First-principles data

AlGaInN₃ (space group Cm) (+1.12% [001]/[010] shear strain) was studied in GGA-PBE, where its effective mass of electrons equals 0.13 m0.
Within r²SCAN, GaBN2 (space group P3m1) (+0.8% biaxial strain in the (0001) plane) is found to have a strain energy per atom of 1.635 meV atom⁻¹ and a mean in-plane stress σ∥ (positive = tensile) of 4.208 GPa.
Within GGA-PBE, Zn₂Co₃Fe₃C₂ (space group P4mm) ((001) plane strained biaxially by +2%) is found to have an electronic density of states near the Fermi level (within about 0.2 eV) of 0.782 states/eV per atom, an electron spin polarization in an energy window around EF of -65.29 % and a highest spin magnetic moment among all atomic sites of 1.486 Bohr magnetons.
Within PET-MAD-S 1.6 (machine-learned potential), Ga₃NAs₂ (space group P3m1) is found to have a Hill shear modulus of 41.02 GPa, a VRH-averaged elastic modulus E of 106.0 GPa, an elastic stiffness c11 of 131.9 GPa, an elastic stiffness c12 of 66.56 GPa, an elastic stiffness c13 of 45.34 GPa and an elastic stiffness c33 of 188.3 GPa.